Simulation summary

InGaZnO₄ (amorphous), O atom (bonded to 2 In and 1 Zn; 3.45 Å from the defect) at an O vacancy holding one H (charge +1; as H on metal; the missing O was bonded to 1 In, 2 Ga and 1 Zn; nearest metals Ga at 1.8 Å, Zn at 2.1 Å, In at 2.3 Å, Ga at 2.3 Å and Ga at 3.4 Å)
functional: r²SCAN
remark: such values missed their lab check; a learned potential made the glass
oxygen-17 quadrupolar coupling C_Q: 4.79 MHz
η_Q: 0.73